Computed values

r²SCAN+rVV10 gives the reaction C3H4F3S* → C3H4F3* + S* at a full inhibitor layer of CF3C2H4SH (bound by CF3C2H4SH → C3H4SF3* + ½ H2; 6.1 per nm²) on bare Cu(111) surface (1.48 nm² cell) (remark: a structure isn't fully relaxed) a Bader charge on the reacting Cu atom in the transition state of 0.31 e, a Bader charge on the reacting C atom in the transition state of -0.15 e and a Bader charge on the reacting S atom in the transition state of -0.60 e.